DFT (r2SCAN) predicts that Tb6IrSe5 (C2/m) has an incompressibility of 66 GPa. DFT (PBEsol) gives SnGeC6 (P63mc) an incompressibility of 49 GPa. DFT (r2SCAN) gives BaCa4Se5 (R-3m) an incompressibility of 48 GPa. DFT (r2SCAN) predicts that Al4 Ir1 Mn1 (Pmmm, no. 47) has an incompressibility of 134 GPa. DFT (r2SCAN) predicts that Ag1 O2 (P42/mnm, no. 136) has an incompressibility of 161 GPa. DFT (r2SCAN) gives Mn7Ni4Al5 (P-43m) an incompressibility of 120 GPa. DFT (r2SCAN) gives O1 Zn1 Zr2 (P63/mmc, no. 194) an incompressibility of 137 GPa. DFT (r2SCAN) gives Dy2Ni3P3O (P4/nmm) an incompressibility of 132 GPa. DFT (r2SCAN) gives Al9 Co3 Cu2 (P63/mmc, no. 194) an incompressibility of 129 GPa. DFT (r2SCAN) predicts that Co5Pt (Cmmm) has an incompressibility of 209 GPa. DFT (r2SCAN) predicts that Gd5 O12 Sc3 (P1, no. 1) has an incompressibility of 152 GPa. r2SCAN+rVV10 predicts that Al1 S8 Zr4 (F-43m, no. 216) has an incompressibility of 66 GPa. r2SCAN+rVV10 predicts that As2 Ba2 Bi1 In2 Pt1 (P3m1, no. 156) has an incompressibility of 51 GPa. DFT (r2SCAN) gives Cu1 Ge3 La2 (P-6m2, no. 187) an incompressibility of 75 GPa. r2SCAN+rVV10 predicts that F2 Hf2 O9 Pb3 (C2/c, no. 15) has an incompressibility of 103 GPa. DFT (PBEsol) gives SnSb2 (P-3m1) an incompressibility of 60 GPa.